r2SCAN ΔSCF run on HfZrO4 (space group Pc), La on Zr's site next to Ta on Hf's site, polar orthorhombic phase, Hf and Zr in alternate (001) planes, charge 0, atom: O with 1 Ta at 1.93 Å, 1 Hf at 2.24 Å and 1 Zr at 2.28 Å, 1.9 Å from the defect (remark: such values missed their lab check) finished: O 1s BE shift referenced to the same crystallographic site in the pristine host = 0.42 eV, O 1s XPS chemical shift vs. the mean of all oxygen sites in the defect-free crystal = 0.20 eV, O 1s BE shift due to initial-state effects, relative to the same lattice site in the pristine bulk = 0.57 eV, final-state relaxation contribution to the O 1s BE shift from the perfect-lattice value at the same site = -0.15 eV